Computed values

Compound, Symmetry, Functional, Remark, Result, experiment
Ca2FeAl2Si3O12(OH), P21/m, r2SCAN+U, -, mass per unit volume 3.48 g/cc; ΔE vs. competing phases 0 meV per atom, density 3.44 g/cm³ (epidote)
Rb2SrBeH6, "Pmc2_1, no. 26", r2SCAN, -, total magnetic moment per atom 0.00 μB/atom, -
Ba4Mn2TaSbO11F(213) surface, "I4mm, no. 107", r2SCAN, -, specific surface energy 1.15 J/m^2, -
GeBAsO6, Cc, r2SCAN, -, shear elastic modulus 46 GPa; elastic modulus (E) 107 GPa, -
Y2Co2Se5, P-4m2, r2SCAN+rVV10, -, V/N 23.3 Å³ per atom, -
AlVO4(100) surface, "F-43m, no. 216", r2SCAN, may be polar, specific surface energy 0.93 J/m^2, -
Hf2N, "Pnnm, no. 58", r2SCAN, -, E_form -1.35 eV/atom, -
TaIr12In3B2, "P-4m2, no. 115", r2SCAN, -, E_form -0.32 eV/atom, -
ZnIrAsO5, "Pnnm, no. 58", "the learned potential PET-MAD, at its own relaxed structure and not DFT's", -, MLIP-relaxed volume 12.99 Å³ per atom; MLFF-predicted E_form after MLFF relaxation -1.146 eV/atom; ΔE_MLIP vs. competing phases (all phases MLIP-relaxed) 139 meV per atom, -
Pu5AgHg2, "I4/mmm, no. 139", r2SCAN, -, max. atomic moment 5.73 Bohr magnetons; saturation magnetisation μ_0M_s 1.70 T; magnitude of the spin polarisation P at the Fermi energy 64 %; energy advantage of parallel spin alignment over the best alternative arrangement 56 meV per magnetic atom, -
Mg2BiI, "I-42d, no. 122", r2SCAN+rVV10, -, total magnetic moment per atom 0.00 μB/atom, -
W3N5, "Cm, no. 8", r2SCAN, -, mass per unit volume 12.52 g/cc; ΔE vs. competing phases 38 meV per atom, "W0.6N (alloy, δ_H^IV, P63): density 10.63 g/cm³ (film, X-ray density from approximate composition)"
ScTi3N5, Cmc21, r2SCAN, -, mass per unit volume 4.54 g/cc; ΔE vs. competing phases 49 meV per atom; crystal binding energy relative to isolated atoms 6.43 eV/atom, -
corundum-type Co2O3, -, r2SCAN, -, total magnetic moment per atom 0.00 μB/atom, -
Pm3Ag2, P4/mmm, r2SCAN, -, mass per unit volume 7.89 g/cc; ΔE vs. competing phases 10 meV per atom; DOS(EF) 0.88 per eV per atom, -
β-NaAlO2, -, HSE06, -, calculated band gap 5.75 eV, -